compound & system & functional & remark & energy change of reaction from isolated reactants to adsorbed products [eV] & reaction energy to the fully separated products, referenced to the separated reactants [eV] & reaction energy for desorption of the gaseous product [eV] \\
\hline
a-SiO$_2$ (4.1 OH/nm²) & reaction O-H* + MoOF4 → O-MoOF3* + HF, 1.45 nm² cell & HSE06-D3(BJ)//r2SCAN+rVV10 & not checked against measurements; one patch of a glass that a learned potential made; the slab has a lower form & -0.74 & -0.55 & 0.20 \\